1. Al3 In3 P1 Sb5 (Pmm2, No. 25): LDA (VWN) near-Fermi-level density of states (DOS, window half-width ≈ 0.4 eV) 0.403 states/eV per atom
2. Al4 Ni1 Pt4 Ru1 (Amm2, No. 38): HSE06 near-Fermi-level density of states (DOS, window half-width ≈ 0.2 eV) 0.306 states/eV per atom, spin polarisation in the vicinity of the Fermi level -14.46 %, max. atomic spin moment m_s 0.705 μB